First-principles data

rev-vdW-DF2 run on reaction AlH2(Me-amd)* → AlH(Me-amd)* + H* on Ir(111), Me-amd: N,N'-dimethylacetamidinate (remark: this method puts whole depositions too far uphill; a bond is so stretched that an adsorbate may be little more than its pieces) finished: reaction energy at infinite separation of the adsorbed species = -0.01 eV
rev-vdW-DF2 run on the reaction Ru(MeCp)2* + O* → Ru(MeCp)* + cyclo[C(CH3)(O)CHCHCHCH]* on Ru(0001) (remark: this method puts whole depositions too far uphill) finished: reaction energy at infinite separation of the adsorbed species = -0.83 eV
RPBE//rev-vdW-DF2 run on surface reaction CH2C(ads) → CH2(ads) + C(ads) on aluminum-terminated γ-TiAl(110) (remark: not checked against measurements) finished: reaction energy at infinite separation of the adsorbed species = -0.06 eV
rev-vdW-DF2 on r²SCAN+rVV10 geometries run on amorphous SiO2 containing one OH for every six silicon atoms (simulated as Si36O75H6), reaction Si-OH + HCl → Si-Cl + H2O of one molecule with one Si-OH bond, at one 1.62 Å bond picked as typical, with the attacked Si bonded to 4 O, and the leaving O to 1 H and 1 Si at an angle of 114° to the bond (remark: the same calculation in r2SCAN+rVV10 missed its lab check on reaction energies; the glass is a bond-switching model) finished: ΔE_r (free gas + empty glass → reacted glass + free gaseous byproduct, < 0 if favorable) = 0.30 eV
r²SCAN+rVV10 run on Si(100)-(2×1), with one H on each dimer atom, etch step (*O)2(*SiH)SiH + H2O2(g) → (*O)(*SiH)SiH(OH) + *OOH (H2O2 breaking the Si-O back bond; O inserted in two of its back bonds), 1.18 nm² cell (remark: not checked against measurements) finished: relative energy of the product (separated reactants = 0) = -0.39 eV
optB88-vdW//rev-vdW-DF2 run on the reaction SiI3* → SiI2* + I* on Cu(111) (remark: not checked against measurements) finished: reaction energy at infinite separation of the adsorbed species = -0.33 eV
rev-vdW-DF2 run on Ni(tmeda)Cl2* + Al(C2H5)3* → Ni(tmeda)Cl* + Al(C2H5)3Cl* on the Al/Ni-terminated NiAl(110) surface, tmeda: tetramethylethylenediamine (remark: this method puts whole depositions too far uphill) finished: reaction energy at infinite separation of the adsorbed species = -0.80 eV
RPBE//rev-vdW-DF2 run on the reaction CH3CCH2* → CH2CCH2* + H* on Ni-terminated δ-Ni2Si(100) (axes b < a < c) (remark: not checked against measurements) finished: reaction energy at infinite separation of the adsorbed species = 0.43 eV
rev-vdW-DF2 run on elementary step CCCC* → 2C2* on Al3Sc(111) (Al/Sc-terminated) (remark: not checked against measurements; the surface itself rearranges) finished: reaction energy at infinite separation of the adsorbed species = -0.57 eV
r²SCAN+rVV10//rev-vdW-DF2 run on dissociation of adsorbed Rh(cyclo[CCHCHCHCH])(C2H4)2 into Rh(C2H4)2* and cyclo[CCHCHCHCH]* on Rh(111) (remark: this method puts whole depositions too far uphill; the slab's lower magnetic state isn't used) finished: reaction energy at infinite separation of the adsorbed species = 0.51 eV
r²SCAN+rVV10//rev-vdW-DF2 run on reaction iPr-amd* → CH3CH(CH3)NCCH3* + CH3CH(CH3)N* on Ni/Si-terminated NiSi(111), iPr-amd: N,N'-diisopropylacetamidinate (remark: not checked against measurements) finished: reaction energy at infinite separation of the adsorbed species = -0.75 eV
optB88-vdW//rev-vdW-DF2 run on the reaction Al(C2H5)* + H* → Al* + C2H6* on Al-terminated θ-CuAl2(001) (remark: this method puts whole depositions too far uphill) finished: reaction energy at infinite separation of the adsorbed species = -0.43 eV
ωB97M-V//r²SCAN+rVV10 run on methylated a-SiO2 representing SiOCH, with surface densities of 2.8 nm⁻² for Si-CH3 and 1.4 nm⁻² for OH, reaction OH* + BuSH → SBu* + H2O (BuSH = butanethiol), 1.45 nm² cell (remark: not checked against measurements; one patch of a glass that a learned potential made; the slab may have a lower form) finished: ΔE_rxn (separated reactants → adsorbed products) = -0.04 eV, net reaction energy with reactants and products at infinite separation = 0.24 eV, byproduct desorption energy, E_des = 0.28 eV
RPBE//r²SCAN+rVV10 run on Re(0001) with 1.0×10¹⁴ cm⁻² F adsorbed on the terrace, etch step *ReO3 + *F → ReO3F(g) (the Re is an adatom, and takes F from the terrace), 1.05 nm² cell (remark: not checked against measurements; a structure isn't fully relaxed) finished: ΔE_r to the lowest-energy adsorbed product found = 0.07 eV, negative of the adsorption energy of the gaseous product in its most stable adsorbed form found = 0.67 eV
optB88-vdW//rev-vdW-DF2 run on CHCHCHCHCH* → CHCHCH* + C2H2* on Si-terminated RhSi(011) (MnP type, lattice parameters b < a < c) (remark: not checked against measurements) finished: reaction energy at infinite separation of the adsorbed species = -0.14 eV
rev-vdW-DF2 on r²SCAN+rVV10 geometries run on amorphous SiOCN with 11% H (modelled as Si40O40N18C10H14), reaction Si-N + HCl → Si-Cl + H-N of one molecule with one Si-N bond, at one 1.75 Å bond picked for a low product, with the attacked Si bonded to 2 O and 2 N, and the leaving N to 3 Si at angles of 125° and 126° to the bond (remark: the same calculation in r2SCAN+rVV10 missed its lab check on reaction energies; the glass is a bond-switching model) finished: net reaction energy E_rxn (reference: molecule in vacuum and empty glass matrix, negative values favorable) = -0.91 eV